Computed values

Crystal & System & Functional & Remark & Fermi contact term for ⁶⁹Ga [MHz] & Ga-69 dipolar hyperfine constant A_dip (A∥ = A_iso + 2A_dip) [MHz] \\
\hline
GaN & Mg_Ga-Fe_Ga, charge -1, spin 5/2, about Cs symmetry, nucleus: Ga with 4 N at 1.94 to 1.95 Å, 3.19 Å from the atom with the most spin, mean of 2 alike & r2SCAN on HSE06 geometries & the isotropic part lacks core polarization; in a test radical the isotropic part was over 25% off the all-electron value & 7.73 & 0.94 \\